First-principles data

| Formula | Space group | System | Method | Remark | E<sub>f</sub> [eV] |
|---|---|---|---|---|---|
| RuFeS<sub>4</sub> | #10 | neutral Ru vacancy (VRu), (010) biaxial strain ε = +1.5% (indexed on the ordered crystal's axes), 24 atoms per cell, elemental reference states | PET-OMat-S (machine-learned potential) | - | 2.0 |
| cristobalite-like BPO<sub>4</sub> | - | neutral B vacancy (VB), relative to the pure elements, supercell of 30 atoms | SevenNet-0+D3(BJ) (machine-learned potential) | - | 10.9 |
| InGa2AlSb4 | R3m | neutral Sb interstitial, 32-atom cell, from the pure elements | PBEsol | doubtful | 2.4 |
| TiSi | #65 | neutral Ti-on-Si antisite defect (TiSi), 32-atom supercell, Si-rich conditions | LDA | doubtful: it includes the strain energy of another functional's geometry | 1.5 |
| TlGaPAs | #160 | neutral As-on-Ga antisite defect (AsGa), relative to the pure elements, supercell of 28 atoms | PBEsol+D3 | doubtful: it includes the strain energy of another functional's geometry | 1.8 |
| Zr<sub>3</sub>N<sub>4</sub> | #220 | neutral Zr vacancy (VZr), 28-atom supercell, N-rich conditions | PBE | doubtful: it includes the strain energy of another functional's geometry | 7.9 |
| dhcp Al | - | neutral single vacancy (VAl) (site 2 of 2), relative to the pure elements, supercell of 48 atoms | PBEsol | doubtful: it includes the strain energy of another functional's geometry | 0.9 |
| WMoSe3Te | P3m1 | neutral Se vacancy (site 2 of 6), 36-atom cell, from the pure elements | PET-OMat-S+D3(BJ) (machine-learned potential) | - | 3.4 |
| RuPt | #187 | neutral Pt vacancy (VPt), 36-atom supercell, Pt-rich conditions | LDA | doubtful: it includes the strain energy of another functional's geometry | 2.0 |
| GeSiN<sub>2</sub>O | #8 | neutral Si-on-Ge antisite defect (SiGe), relative to the pure elements, supercell of 30 atoms | PBEsol | - | -2.7 |
| Hf<sub>4</sub>AlN<sub>3</sub> | #194 | neutral N vacancy (VN) (site 2 of 2), relative to the pure elements, supercell of 48 atoms | PBE | doubtful | 3.4 |
| Li<sub>2</sub>TaNbO<sub>6</sub> | #146 | neutral Nb vacancy (VNb), relative to the pure elements, supercell of 40 atoms | PBE | - | 17.0 |
| WC-type NbN | - | neutral N vacancy (VN), 36-atom supercell, Nb-rich conditions | PET-OMat-S (machine-learned potential) | - | 1.3 |
| InGa<sub>2</sub>AlO<sub>6</sub> | #146 | neutral Ga-on-Al antisite defect (GaAl), relative to the pure elements, supercell of 40 atoms | PBEsol | - | 2.9 |
| WMo<sub>3</sub>Ge<sub>4</sub>Si<sub>4</sub> | #99 | neutral Si vacancy (VSi) (next to 4 Ge, 5 Mo and 1 Si), relative to the pure elements, supercell of 24 atoms | r2SCAN | - | 2.5 |
| In<sub>4</sub>N<sub>3</sub>P | #215 | neutral P self-interstitial (P<sub>i</sub>), relative to the pure elements, supercell of 32 atoms | r2SCAN | - | 1.8 |
| Si<sub>6</sub>C<sub>5</sub>Ge | #1 | neutral Si vacancy (VSi) (site 4 of 6), relative to the pure elements, supercell of 24 atoms | PBEsol | - | 1.0 |
| K2PtC2 | P-3m1 | neutral Pt vacancy, 30-atom cell, from the pure elements | MACE-MPA-0 (machine-learned potential) | - | 2.3 |
| Al2GaInO6 | R3 | V_In[0], 40-atom cell, from the pure elements | r2SCAN | doubtful: it includes the strain energy of another functional's geometry | 8.5 |
| EuB<sub>6</sub> | #221 | neutral Eu vacancy (VEu), 28-atom supercell, B-rich conditions | MACE-MPA-0 (machine-learned potential) | - | 1.3 |
| GeSi<sub>11</sub> | #156 | neutral interstitial H atom (H<sub>i</sub>), 48-atom supercell, Si-rich conditions | LDA | - | 1.1 |
| PdNiSi | P31m | neutral Si-on-Ni antisite, 27-atom cell, from the pure elements | LDA | - | 2.5 |
| MnP-type RhGe | - | neutral Rh-on-Ge antisite defect (RhGe), 32-atom supercell, Ge-rich conditions | PBEsol | - | 4.2 |
| TiNbSiGe | #8 | neutral Ge vacancy (VGe), relative to the pure elements, supercell of 32 atoms | r²SCAN+SOC | doubtful: it includes the strain energy of another functional's geometry | 2.1 |